Calculated properties

compound & symmetry & theory & result \\
\hline
Fr$_5$Pb$_2$F$_9$ & R32 & HSE06 hybrid DFT & calculated energy gap 4.4 eV \\
FePS & P21/c & r2SCAN meta-GGA & atomic volume 13 Å³/atom \\